Calculated properties

Crystal; Space group; Theory; DOS near E_F (about ±0.4 eV) [states/eV per atom]; G_Hill [GPa]; E_Hill [GPa]; Polycrystalline Poisson's ratio ν (Hill average); Aggregate compressional wave velocity V_P [km s⁻¹]; Transverse sound velocity v_t of the polycrystalline aggregate [km s⁻¹]
InSnO2; C2/m; PBEsol; 0.139; 43.98; 117.0; 0.330; 4.977; 2.507